Simulation summary

When GdSn22SbO48 (space group Cmm2, No. 35) is calculated with r2SCAN, the cell volume per atom is 12 A^3/atom.